DFT results

Formula  Space group  System  Functional  Remark  Result  lab value
Sn3SiS8  C2  -  DFT-PBEsol  doubtful: it includes the strain energy of another functional's geometry  formation energy -0.40 eV/atom  -
ZrNi$_4$Zn  F$\bar{4}$3m  titanium substitutional on zirconium, 1-in-4 replacement  DFT-PBEsol  -  substitution energy 0.67 eV  -
(111)-oriented antifluorite magnesium germanide surface  -  7.3 Å thick  DFT-PBEsol  -  mean distance to the nearest neighbour 2.719 Å; distance between the film's outermost nuclei 5.144 Å; shortest distance between two atoms 2.680 Å  -
ordered Hf$_{0.75}$Ti$_{0.25}$O$_2$  I$\bar{4}$2m  -  DFT-PBEsol  -  density 9.237 g/cm³; mean distance to the nearest neighbour 1.970 Å; lattice constant a 4.985 Å; lattice constant c 10.29 Å; mean distance from Hf to its 4 nearest neighbours 2.078 Å  -
ordered Mg$_{0.5}$Zn$_{0.5}$O  P3m1  neutral oxygen vacancy (next to 4 Zn), 32-atom host supercell  DFT-HSE06  -  computed widest gap near the Fermi level 3.155 eV; computed gap between filled and empty levels 3.155 eV  Mg0.5Zn0.5O (alloy): band gap 4.5 eV (film, metastable solid solution)
(100)-oriented alpha-cristobalite silica surface  -  10.1 Å thick  DFT-PBE  doubtful: it includes the strain energy of another functional's geometry  surface energy 1.97 J/m2  SiO2 (amorphous): mean surface energy 0.259 J/m² (296 K, surface in air, HF solution calorimetry)
GePb$_2$  I$\bar{4}$m2  neutral germanium vacancy, supercell of 30 atoms, under lead-rich conditions  DFT-PBEsol  doubtful: it includes the strain energy of another functional's geometry  formation energy 1.22 eV  -
K$_2$RbAu$_3$Sb$_2$  R3m  -  DFT-PBEsol  -  bulk modulus 21 GPa  -
(110)-oriented L10 iron platinum surface  -  11.4 Å thick  PET-OMat-S (machine-learned potential)  -  surface energy 2.23 J/m2  -
(111)-oriented AuCu3-type NdPt$_3$ surface  -  4.7 Å thick  DFT (LDA)  doubtful: it includes the strain energy of another functional's geometry  surface energy 1.59 J/m2  -
CdPtF$_6$  R$\bar{3}$  neutral cadmium-on-platinum antisite, supercell size: 32 atoms, reference: pure elements  DFT-PBEsol  -  formation energy 0.69 eV  -
lithium chloride  Immm  neutral chlorine vacancy, biaxial ε$_∥$ = +1.6% on (110), 32 atoms/cell  DFT-PBEsol  -  net spin moment of the cell 1 μB; largest spin moment on one atom 0.015 μB  -
(001)-oriented B20 cobalt monogermanide surface  -  9.1 Å thick  DFT-PBE  -  work function 4.32 eV  -
Y$_2$Ge$_2$Te$_5$  P$\bar{3}$m1  tin substitutional on germanium, 1-in-8 replacement  optB88-vdW  doubtful: it includes the strain energy of another functional's geometry  substitution energy -0.33 eV  -
MoWO6  P4mm  Nb substituting for Mo, 1 in 4  DFT-PBE  -  lattice constant a 5.354 Å; lattice constant c 4.075 Å; mean distance from the doped site to its 5 nearest neighbours 1.937 Å; change in volume per atom 1.049 %  -
delta-MoN  P63mc  W substituting for Mo (site 1 of 2), 1 in 16  PW91  doubtful: it includes the strain energy of another functional's geometry  substitution energy 0.41 eV  -